Calculated properties

Task: estimate the r2SCAN result for BiP2O7 (P21/c).
Answer: ρ_calc 4.31 g/cc